DFT results

When HgCuPO4 (C2/m) is calculated with r²SCAN, the average partial charge on copper by Bader partitioning is 1.23 e, the average partial charge on mercury by Bader partitioning is 0.69 e, the average partial charge on phosphorus by Bader partitioning is 3.86 e and the average partial charge on oxygen by Bader partitioning is -1.45 e.
We ran r²SCAN on CdSrGe (Pnma) and found that its average partial charge on strontium by Bader partitioning is 1.35 e, its average partial charge on cadmium by Bader partitioning is -0.08 e and its average partial charge on germanium by Bader partitioning is -1.27 e.
When C13H16FNO (P2_1) is calculated with r²SCAN+rVV10, the average partial charge on carbon by Bader partitioning is 0.19 e, the average partial charge on hydrogen by Bader partitioning is 0.05 e, the average partial charge on oxygen by Bader partitioning is -1.25 e, the average partial charge on nitrogen by Bader partitioning is -1.30 e and the average partial charge on fluorine by Bader partitioning is -0.69 e.
When Sc2Ag2GeO6 (C2/m) is calculated with r²SCAN, the average partial charge on silver by Bader partitioning is 0.58 e, the average partial charge on scandium by Bader partitioning is 2.09 e, the average partial charge on germanium by Bader partitioning is 2.50 e and the average partial charge on oxygen by Bader partitioning is -1.31 e.
When Mg9SrBa2 (R-3m) is calculated with r²SCAN, the average partial charge on barium by Bader partitioning is 0.93 e, the average partial charge on strontium by Bader partitioning is 1.30 e and the average partial charge on magnesium by Bader partitioning is -0.35 e.
We ran r²SCAN+U+rVV10 on (NH4)2FeCl5·H2O (Pnma) and found that its average partial charge on nitrogen by Bader partitioning is -1.14 e, its average partial charge on hydrogen by Bader partitioning is 0.52 e, its average partial charge on iron by Bader partitioning is 1.74 e, its average partial charge on oxygen by Bader partitioning is -1.24 e and its average partial charge on chlorine by Bader partitioning is -0.68 e.
When Pt3Pd2Rh3 (C2/m) is calculated with r²SCAN, the average partial charge on rhodium by Bader partitioning is 0.17 e, the average partial charge on palladium by Bader partitioning is 0.04 e and the average partial charge on platinum by Bader partitioning is -0.20 e.
When Cu2RbBrCl2 (P2_1/m) is calculated with r²SCAN+rVV10, the average partial charge on rubidium by Bader partitioning is 0.87 e, the average partial charge on copper by Bader partitioning is 0.53 e, the average partial charge on bromine by Bader partitioning is -0.53 e and the average partial charge on chlorine by Bader partitioning is -0.70 e.